Computed values

- Ni3GeBi in No. 187, (0001)-oriented surface: r²SCAN adsorption energy of whole H2 in r2SCAN -0.56 eV
- MgNi2Ga2 in P-3m1, (11-20) surface: r²SCAN adsorption energy of whole H2 in r2SCAN -0.36 eV
- Sc3AlO6 in No. 206, (111)-oriented surface: r²SCAN adsorption energy of whole H2 in r2SCAN -0.13 eV
- Sc3GeS2 in No. 139, (001)-oriented surface: r²SCAN adsorption energy of whole H2 in r2SCAN -0.12 eV
- Ti6NbV7S26 in No. 147, (0001)-oriented surface: r²SCAN adsorption energy of whole H2 in r2SCAN -0.34 eV
- Pd3As in No. 82, (110)-oriented surface: r²SCAN adsorption energy of whole H2 in r2SCAN -0.21 eV
- La2ThTe3 in Immm, (130) surface: r²SCAN adsorption energy of whole H2 in r2SCAN -0.16 eV
- NiCu4Zn in No. 174, (0001)-oriented surface: r²SCAN adsorption energy of whole H2 in r2SCAN -0.39 eV
- Rh3PdIn4 in No. 139, (101)-oriented surface: r²SCAN adsorption energy of whole H2 in r2SCAN -0.24 eV
- m-HfO2, (11-1)-oriented surface: r²SCAN adsorption energy of whole H2 in r2SCAN -0.15 eV
- C49 TiSi2 in No. 63, (131)-oriented surface: r²SCAN adsorption energy of whole H2 in r2SCAN -0.45 eV
- Sc4TeSe4 in No. 87, (001)-oriented surface: r²SCAN adsorption energy of whole H2 in r2SCAN -0.17 eV
- Mg2Sc2Ti5O2N7 in No. 139, (001)-oriented surface: r²SCAN adsorption energy of whole H2 in r2SCAN -0.08 eV
- TiPt2Zn in No. 59, (001)-oriented surface: r²SCAN adsorption energy of whole H2 in r2SCAN -0.28 eV
- Sc3SbSe2 in No. 15, (131)-oriented surface: r²SCAN adsorption energy of whole H2 in r2SCAN -0.18 eV
- BaV2O6 in No. 21, (001)-oriented surface: r²SCAN adsorption energy of whole H2 in r2SCAN -0.11 eV
- K2ZnSnO4 in No. 82, (100)-oriented surface: r²SCAN adsorption energy of whole H2 in r2SCAN -0.16 eV
- Rh2BiSb in No. 11, (001)-oriented surface: r²SCAN adsorption energy of whole H2 in r2SCAN -0.24 eV
- Ta5Sb4 in I4/m, (110) surface: r²SCAN adsorption energy of whole H2 in r2SCAN -0.42 eV
- SrReO4 in No. 63, (010)-oriented surface: r²SCAN adsorption energy of whole H2 in r2SCAN -0.08 eV
- Sc4Bi2O in No. 139, (001)-oriented surface: r²SCAN adsorption energy of whole H2 in r2SCAN -0.24 eV
- LaNiAsO in No. 129, (110)-oriented surface: r²SCAN adsorption energy of whole H2 in r2SCAN -0.11 eV
- Co2GaGe in No. 225, (110)-oriented surface: r²SCAN adsorption energy of whole H2 in r2SCAN -0.32 eV
- Ru3Ge4As3 in No. 229, (110)-oriented surface: r²SCAN adsorption energy of whole H2 in r2SCAN -0.46 eV
- Y26Ni4Co9PdSi13I25 in R3, (0001) surface: r²SCAN adsorption energy of whole H2 in r2SCAN -0.18 eV
- Pd8Au7In3 in No. 65, (331)-oriented surface: r²SCAN adsorption energy of whole H2 in r2SCAN -0.27 eV
- Al2V4O9 in P-3c1, (01-12) surface: r²SCAN adsorption energy of whole H2 in r2SCAN -0.30 eV
- Na5InO4 in Pmmn, (101) surface: r²SCAN adsorption energy of whole H2 in r2SCAN -0.19 eV
- MgPdTe in No. 216, (100)-oriented surface: r²SCAN adsorption energy of whole H2 in r2SCAN -0.14 eV
- LiRuGaSn in F-43m, (111) surface: r²SCAN adsorption energy of whole H2 in r2SCAN -0.08 eV
- BaLaSiO3N in No. 62, (001)-oriented surface: r²SCAN adsorption energy of whole H2 in r2SCAN -0.15 eV
- monoclinic MoO2, (010)-oriented surface: r²SCAN adsorption energy of whole H2 in r2SCAN -0.29 eV